Simulation summary

Within r2SCAN, a (112) slab of Sc3CoC4 [Immm] is found to have a surface formation energy of 1.66 J m-2.